{"compound": "the reaction CH3CH(CH2)NC(CH2)NC(CH3)CH3* → CH3CH(CH2)NC(CH2)N* + CH3CCH3* on Ni/Si-terminated NiSi(111)", "method": "harmonic transition-state theory on optB88-vdW//rev-vdW-DF2", "remark": "the same calculation in rev-vdW-DF2 missed its lab check on barriers", "log10 of the reverse rate coefficient in s⁻¹ per surface site at 300 °C, for unit coverages of the reacting species": 4.9}
{"compound": "the reaction Si2H6* → 2 SiH3* on Si-terminated Mo5Si3(110)", "method": "harmonic transition-state theory on rev-vdW-DF2", "remark": "this method missed its lab check on barriers; it probably has a faster way to split; a reactant or product has no intact minimum", "log10 of the reverse rate coefficient in s⁻¹ per surface site at 300 °C, for unit coverages of the reacting species": -2.3}
{"compound": "Al(C2H5)2I* fragmentation step giving Al(C2H5)I* + C2H5* on an Al3Sc(111) slab with an Al/Sc mixed termination", "method": "harmonic transition-state theory on optB88-vdW//rev-vdW-DF2", "remark": "the same calculation in rev-vdW-DF2 missed its lab check on barriers", "log10 of the reverse rate coefficient in s⁻¹ per surface site at 300 °C, for unit coverages of the reacting species": 7.7, "log10 of the reactive uptake coefficient per gas-surface collision at T = 300 °C": 0.0}
{"compound": "SiCl3I* → SiCl2I* + Cl* on the Si-terminated CoSi2(111) surface", "method": "harmonic transition-state theory on RPBE//rev-vdW-DF2", "log10 of the reverse rate coefficient in s⁻¹ per surface site at 300 °C, for unit coverages of the reacting species": -1.8, "log10 of the reactive uptake coefficient per gas-surface collision at T = 300 °C": -17.9}